Simulation summary

* As vacancy near the Al$_2$O$_3$/Ga-terminated GaAs(001) interface, GaAs side, 1.7 Å from interface 1, i.e. the upper (001) face of GaAs with cation termination meeting Al$_2$O$_3$: TASK (remark: one site in one model; one charge is only metastable; includes a wider rearrangement of the stack; the same calculation in HSE06 missed its lab check) trap energy E$_T$ − E$_V$ for the +3/+2 transition, with respect to the GaAs valence band -0.12 eV, trap energy E$_T$ − E$_V$ for the +3/+1 transition, with respect to the GaAs valence band -0.28 eV, trap energy E$_T$ − E$_V$ for the +2/+1 transition, with respect to the GaAs valence band -0.44 eV